Computed values

1. tetragonal LaAgTiO₄ [P4/nmm]: r2SCAN splitting between the top two valence bands at the VBM 0.00 eV, smallest splitting between the lowest and next conduction bands near the conduction band minimum 0.67 eV, minimum VB1–VB2 splitting over states near the VBM 0.00 eV
2. ZnInO(BO3) [C2/m]: r2SCAN splitting between the top two valence bands at the VBM 0.61 eV, smallest splitting between the lowest and next conduction bands near the conduction band minimum 1.83 eV, minimum VB1–VB2 splitting over states near the VBM 0.48 eV
3. orthorhombic tripotassium orthovanadate (K₃VO₄) [Pmn2₁]: r2SCAN splitting between the top two valence bands at the VBM 0.04 eV, smallest splitting between the lowest and next conduction bands near the conduction band minimum 0.03 eV, minimum VB1–VB2 splitting over states near the VBM 0.00 eV
4. tetragonal CsAuI3 perovskite [I4/mmm]: r²SCAN+rVV10 splitting between the top two valence bands at the VBM 0.57 eV, smallest splitting between the lowest and next conduction bands near the conduction band minimum 1.86 eV, minimum VB1–VB2 splitting over states near the VBM 0.39 eV, maximum DOS mass m_d* of the two carrier types 1.30 m_e
5. monoclinic ZrTiSe₂S₄ [Pm]: r²SCAN+rVV10 splitting between the top two valence bands at the VBM 0.34 eV, smallest splitting between the lowest and next conduction bands near the conduction band minimum 0.30 eV, minimum VB1–VB2 splitting over states near the VBM 0.34 eV, mean conduction-band effective mass parallel to the layers 0.20 m_e
6. cubic tellurium(VI) oxide (TeO₃) [Fd3̄m]: r2SCAN splitting between the top two valence bands at the VBM 0.16 eV, smallest direct gap between the first and second conduction bands near the band edge 4.85 eV, minimum VB1–VB2 splitting over states near the VBM 0.00 eV, energy separation between the CBM and the opposite-spin conduction band edge 0.00 eV, depth of the highest opposite-spin valence state below the valence band maximum 0.00 eV
7. alpha-zirconium nitride iodide [Pmmn]: r2SCAN splitting between the top two valence bands at the VBM 0.24 eV, smallest splitting between the lowest and next conduction bands near the conduction band minimum 1.68 eV, minimum VB1–VB2 splitting over states near the VBM 0.16 eV, average in-plane electron effective mass (r2SCAN) 0.32 m_e
8. ZnIn2Se4 [R3m]: r²SCAN+rVV10 splitting between the top two valence bands at the VBM 0.00 eV, smallest splitting between the lowest and next conduction bands near the conduction band minimum 1.35 eV, minimum VB1–VB2 splitting over states near the VBM 0.00 eV, max(⟨m_e*⟩, ⟨m_h*⟩) 0.75 m_e, contrast in directionality between electrons and holes 9.9
9. orthorhombic KCuAl₂Se₄ [Ama2]: r²SCAN+rVV10 splitting between the top two valence bands at the VBM 0.85 eV, smallest splitting between the lowest and next conduction bands near the conduction band minimum 0.40 eV, minimum VB1–VB2 splitting over states near the VBM 0.52 eV